DFT results

## Al2AgAuO4 (P-6m2, hexagonal)
GGA-PBEsol results
electron effective mass: 0.54 m_e